Computed values

DFT-HSE06 predicts that a Re substitutional on Ta in trirutile-type MgTa2O6 (1 in 8) (remark: doubtful: it includes the strain energy of another functional's geometry) has a substitution energy E_sub of 5.78 eV.

PET-MAD-S 1.6+D3(BJ) (machine-learned potential) gives MgAgGaSe3 in Cm a compression modulus of 53 GPa.